First-principles data

- Cs5USe5 (C2/m): r2SCAN+rVV10 net magnetic moment μ 0.00 μ_B/atom
- C10H24AlN3 (P-1): r2SCAN+rVV10 elastic constant C24 -2.6 GPa, elastic constant C25 -0.8 GPa, elastic constant C26 -3.0 GPa, elastic constant C34 2.6 GPa, elastic constant C35 2.9 GPa, elastic constant C36 2.4 GPa
- TiI2Cl (Cmcm): r2SCAN+U+rVV10 magnitude of the Ti spin magnetic moment with spin-orbit coupling 0.79 μ_B
- pyrochlore Ir₂In₂O₇: r²SCAN imaginary dielectric function ε_2 (interband only) at 3 eV 2.1, imaginary dielectric function ε_2 (interband only) at 5 eV 7.2
- Na3YU2Te6 (C2/m): r2SCAN+rVV10 average Bader charge of Na 0.86 e, average Bader charge of Y 1.86 e, average Bader charge of U 1.71 e, average Bader charge of Te -1.31 e
- CoS (P4/nmm, no. 129): r2SCAN+rVV10 bare Drude plasma energy 4.24 eV, minimum unscreened plasma energy over polarizations 0.81 eV, lowest-energy plasmon 4.44 eV, width of the transparency window above the plasmon 0.00 eV, fraction of incident sunlight absorbed by an opaque specimen 53 %, visible transmittance T_vis at a film thickness of 10 nm 27 %
- Sn₄Cu₃PdCa₂ (P4̄m2, no. 115): r²SCAN size of the Pd NMR quadrupolar coupling C_Q 23.2 MHz, frequency of the uppermost Pd NQR line 6.95 MHz
- Ni₆WTa (Pmm2, no. 25): r²SCAN imaginary dielectric function ε_2 (interband only) at 3 eV 29, imaginary dielectric function ε_2 (interband only) at 5 eV 11